Formula & Space group & Case & Method & Remark & Result \\
\hline
ScNiO3 & R-3c & - & TM & doubtful: it includes the strain energy of another functional's geometry & formation energy -2.17 eV/atom \\
SrBr2 & R-3m & - & LDA & - & me* 0.33 m0 \\
HfFe₄Co intermetallic & F4̄3m, No. 216 & - & LDA & - & volume per atom 11.8 Å³/atom \\
scandium aluminum oxide Sc₆Al₂O & Fm3̄m, No. 225 & - & PET-OMat-S (machine-learned potential) & - & volume per atom 19.2 Å³/atom \\
Rh₅Fe intermetallic & P4/mmm, No. 123 & at 15 GPa & rMS-RPBEl & not the ground state & DOS near EF (about ±0.2 eV) 1.086 states/eV per atom; spin polarization near the Fermi level 3.41 %; maximum site-projected spin moment 2.522 Bohr magnetons \\
zirconium cobalt germanide Zr₂CoGe₂ & C2/m, No. 12 & at 15 GPa & PBEsol & - & DOS near EF (about ±0.2 eV) 0.543 states/eV per atom \\
V₂WNb₂ intermetallic & R3̄m, No. 166 & - & HSE06 & - & DOS near EF (about ±0.2 eV) 0.906 states/eV per atom; Hill-averaged shear modulus GH 50.70 GPa; Hill-averaged Young's modulus 140.8 GPa; C11 287.6 GPa; C12 201.0 GPa; C13 173.9 GPa \\
RbGaHf2O6 & P4/mmm & at 2.5 GPa & r2SCAN & - & volume per atom 14.2 Å³/atom \\
niobium gallium carbide Nb₃GaC₂ & P6₃/mmc, No. 194 & - & r2SCAN & - & formation energy -0.68 eV/atom \\
sodium mercury phosphide Na₄HgP₂ & R3̄m, No. 166 & +1.5% strain along the [0001] axis, no transverse cell relaxation & PBEsol & doubtful & εs 10.1 \\
Pd₂CdAuZn intermetallic & Cmcm, No. 63 & - & HSE12s & - & DOS near EF (about ±0.2 eV) 0.236 states/eV per atom \\
Ti3Ag3Au & Cmmm & - & PBEsol & - & DOS near EF (about ±0.4 eV) 0.635 states/eV per atom; spin polarization near the Fermi level 7.87 %; maximum site-projected spin moment 0.478 Bohr magnetons \\
lanthanum iron scandium selenide La₂FeScSe₆ & Fm3̄m, No. 225 & at 1 GPa & CHGNet 0.3.0 (machine-learned potential) & - & volume per atom 22.7 Å³/atom \\
Mn₂Pt₃Ni₂ intermetallic & R3m, No. 160 & - & PBEsol & - & density 14.42 g/cc; mean nearest-neighbor separation 2.548 angstrom; lattice parameter along the a axis 2.716 angstrom; lattice constant c 43.93 angstrom; ⟨dNN⟩ (Mn site, 12-fold coordination) 2.637 angstrom \\
Fe₅Co₄Ni intermetallic & P4/m, No. 83 & shear strain of +4.5% between the [100] and [001] directions & MEAM (force field) & - & strain energy Es 11.26 meV/atom; tangential stress 6.893 GPa \\
strontium iridium oxide Sr₆IrO & P3̄1m, No. 162 & - & PET-OMAD-S (machine-learned potential) & - & volume per atom 38.7 Å³/atom \\